Simulation summary

Calculations on SrZnO2 (strontium zincate) (R-3m) (-1% (10-10) biaxial strain) with hybrid DFT (HSE06) yield a lattice strain Δd/d0 of the (10-10) planes of 0.979 %.